Computed values

We ran DFT-PBEsol on InAgSn₈ (space group #21) and found that its electronic DOS in a window of about ±0.2 eV centered on the Fermi energy is 0.488 states/eV per atom.
We ran hybrid DFT (HSE06) on BaLaCuO₄ (space group #107) (remark: doubtful: it relaxed to a cell whose proportions differ from the given one's by over 8%) and found that its electronic DOS in a window of about ±0.2 eV centered on the Fermi energy is 0.285 states/eV per atom.